First-principles data

Formula & System & Theory & Remark & Result \\
\hline
a-InGaZnO (In:Ga:Zn = 1:3:2) & Ga atom (bonded to 4 O; 3.58 Å from the defect) at an O vacancy holding one H (charge -1; as H on metal; the missing O was bonded to 2 In and 1 Ga; nearest metals In at 1.4 Å, In at 1.8 Å, Ga at 2.3 Å, Zn at 3.4 Å and Zn at 3.4 Å) & r²SCAN & such values missed their lab check; a learned potential made the glass; metals trap two of the electrons, and in HSE06 such forms are almost never as stable as charge +1; the sign means little, as η is near 1 & ⁷¹Ga quadrupolar coupling constant C_Q 14.1 MHz; quadrupolar asymmetry 0.97 \\
a-InGaZnO (In:Ga:Zn = 3:1:2) & Ga atom (bonded to 5 O; to 4 O without the defect; 3.71 Å from the defect) at interstitial H (charge -1; as H on metal; nearest metals In at 1.7 Å, Ga at 1.9 Å, Zn at 2.9 Å, Ga at 3.0 Å and Ga at 3.2 Å) & r²SCAN & such values missed their lab check; a learned potential made the glass; usually not the lowest form at this charge & ⁷¹Ga quadrupolar coupling constant C_Q -16.5 MHz; quadrupolar asymmetry 0.36 \\
amorphous InGaZnO4 of low density (4.75 g/cm³) & Ga atom (bonded to 4 O at 1.83 to 1.86 Å), defect-free, quenched sample 3 & HSE06 on r²SCAN geometries & such values missed their lab check; a learned potential made the glass & ⁷¹Ga quadrupolar coupling constant C_Q 16.2 MHz \\
a-InGaZnO (In:Ga:Zn = 2:3:1) & Ga atom (bonded to 4 O; 3.03 Å from the defect) at interstitial H (charge -1; as a hydroxyl; nearest metals Ga at 2.5 Å, In at 2.5 Å, Ga at 2.6 Å, Ga at 3.0 Å and Ga at 3.0 Å) & r²SCAN & such values missed their lab check; a learned potential made the glass; it may ionize in a larger cell; metals trap two of the electrons, and in HSE06 such forms are almost never as stable as charge +1 & ⁷¹Ga quadrupolar coupling constant C_Q -9.3 MHz; quadrupolar asymmetry 0.70 \\
a-InGaZnO (In:Ga:Zn = 4:1:1) & Ga atom (bonded to 4 O at 1.83 to 1.89 Å), defect-free, melt-quenched sample 3 & LAK on r²SCAN geometries & such values missed their lab check; a learned potential made the glass & ⁷¹Ga quadrupolar coupling constant C_Q -9.0 MHz \\
a-InGaZnO (In:Ga:Zn = 1:4:1) & Ga atom (bonded to 5 O; 3.13 Å from the defect) at an O vacancy (charge 0; the missing O was bonded to 3 Ga; nearest metals Ga at 1.5 Å, Ga at 1.7 Å, Ga at 2.3 Å, Ga at 3.1 Å and Zn at 3.1 Å) & r²SCAN & such values missed their lab check; a learned potential made the glass & ⁷¹Ga quadrupolar coupling constant C_Q 18.0 MHz; quadrupolar asymmetry 0.77 \\
amorphous In-Ga-Zn oxide (In:Ga:Zn = 3:1:1) & Ga atom (with a share of the trapped electrons; neighbours O at 1.86, 1.88 and 1.95 Å; nearest metal Zn at 2.34 Å; 2.62 Å from the defect) at interstitial H (charge -1; as a hydroxyl; nearest metals Zn at 2.3 Å, Zn at 2.4 Å, Ga at 2.5 Å, Ga at 2.6 Å and In at 2.6 Å) & r²SCAN & such values missed their lab check; a learned potential made the glass; it may ionize in a larger cell; metals trap two of the electrons, and in HSE06 such forms are almost never as stable as charge +1 & ⁷¹Ga quadrupolar coupling constant C_Q -25.8 MHz; quadrupolar asymmetry 0.81 \\
a-GaZnO (Ga:Zn = 1:2) & Ga atom (bonded to 4 O at 1.82 to 1.88 Å) (the lower in coupling of 2 such), defect-free, melt-quenched sample 2 & r²SCAN with semicore states & such values missed their lab check; a learned potential made the glass & ⁷¹Ga quadrupolar coupling constant C_Q 8.8 MHz \\
amorphous Ga-Zn oxide (Ga:Zn = 5:1) & Ga atom (bonded to 5 O; 3.28 Å from the defect) at an O vacancy (charge 0; the missing O was bonded to 2 Ga and 2 Zn; nearest metals Zn at 1.6 Å, Ga at 1.6 Å, Zn at 2.2 Å, Ga at 2.3 Å and Ga at 3.2 Å) & r²SCAN & such values missed their lab check; a learned potential made the glass & ⁷¹Ga quadrupolar coupling constant C_Q -21.7 MHz; quadrupolar asymmetry 0.45 \\
Ga$_2$O$_3$ (amorphous) & Ga atom (bonded to 4 O; to 5 O without the defect; 2.18 Å from the defect) at interstitial H (charge -1; as a hydroxyl; nearest metals Ga at 2.2 Å, Ga at 2.7 Å, Ga at 3.0 Å, Ga at 3.2 Å and Ga at 3.3 Å) & HSE06 on r²SCAN geometries & such values missed their lab check; a learned potential made the glass; metals trap two of the electrons, and in HSE06 such forms are almost never as stable as charge +1; includes a lasting rearrangement of the glass & ⁷¹Ga quadrupolar coupling constant C_Q 20.9 MHz \\
a-InGaZnO (In:Ga:Zn = 1:1:2) & Ga atom (bonded to 4 O; 3.74 Å from the defect) at interstitial H (charge +1; as a hydroxyl; nearest metals Zn at 2.4 Å, Zn at 2.6 Å, Zn at 2.9 Å, In at 2.9 Å and In at 3.4 Å) & r²SCAN & such values missed their lab check; a learned potential made the glass & ⁷¹Ga quadrupolar coupling constant C_Q -12.2 MHz; quadrupolar asymmetry 0.89 \\
amorphous In-Ga oxide (In:Ga = 1:5) & Ga atom (bonded to 4 O at 1.85 to 1.89 Å) (the lower in coupling of 2 such), defect-free, quenched sample 2 & r²SCAN with semicore states & such values missed their lab check; a learned potential made the glass & ⁷¹Ga quadrupolar coupling constant C_Q 12.9 MHz \\
a-InGaZnO (In:Ga:Zn = 1:2:1) & Ga atom (bonded to 4 O; 3.91 Å from the defect) at interstitial H (charge -1; as a hydroxyl; nearest metals Ga at 2.4 Å, In at 2.5 Å, Ga at 3.0 Å, In at 3.3 Å and Ga at 3.3 Å) & LAK on r²SCAN geometries & such values missed their lab check; a learned potential made the glass; metals trap two of the electrons, and in HSE06 such forms are almost never as stable as charge +1; includes a lasting rearrangement of the glass; the sign means little, as η is near 1 & ⁷¹Ga quadrupolar coupling constant C_Q 14.8 MHz \\
a-GaZnO (Ga:Zn = 2:1) & Ga atom (bonded to 4 O; 3.23 Å from the defect) at an O vacancy holding two H (charge +2; as one H on metal and a hydroxyl; the missing O was bonded to 3 Ga; nearest metals Ga at 1.6 Å, Ga at 2.0 Å, Ga at 2.3 Å, Zn at 3.1 Å and Ga at 3.2 Å) & HSE06 on r²SCAN geometries & such values missed their lab check; a learned potential made the glass & ⁷¹Ga quadrupolar coupling constant C_Q 16.7 MHz \\
a-InGaZnO (In:Ga:Zn = 2:2:1) & Ga atom (bonded to 4 O at 1.81 to 1.96 Å), defect-free, melt-quenched sample 2 & r²SCAN & such values missed their lab check; a learned potential made the glass & ⁷¹Ga quadrupolar coupling constant C_Q 22.6 MHz; quadrupolar asymmetry 0.84 \\
amorphous In-Ga oxide (In:Ga = 1:1) & Ga atom (bonded to 4 O at 1.81 to 1.90 Å), defect-free, quenched sample 2 & LAK on r²SCAN geometries & such values missed their lab check; a learned potential made the glass; the sign means little, as η is near 1 & ⁷¹Ga quadrupolar coupling constant C_Q 26.7 MHz \\
amorphous In-Ga-Zn oxide (In:Ga:Zn = 5:1:3) & Ga atom (bonded to 4 O; 3.22 Å from the defect) at interstitial H (charge -1; as a hydroxyl; nearest metals Ga at 2.4 Å, Ga at 2.6 Å, Zn at 2.6 Å, In at 2.7 Å and In at 2.8 Å) & r²SCAN & such values missed their lab check; a learned potential made the glass; it may ionize in a larger cell; metals trap two of the electrons, and in HSE06 such forms are almost never as stable as charge +1; includes a lasting rearrangement of the glass; the sign means little, as η is near 1 & ⁷¹Ga quadrupolar coupling constant C_Q -13.7 MHz; quadrupolar asymmetry 0.98 \\